r2SCAN gives the Cu_Rh-N_i pair in Rh (elemental rhodium) (space group Fm-3m) (108-site supercell, 3.32 Å apart, sharing 3 host neighbours, N beside 6 Rh) a minimum N-Rh distance of 2.00 Å.